Simulation summary

## LiCu2Si3P3S3 (P31)
r²SCAN+rVV10 results
volume per atom: 17.8 A^3/atom